Simulation summary

Crystal	Symmetry	Method	Room-temperature resistivity [μΩ cm]
HoScB4	P6/mmm	r²SCAN	11.9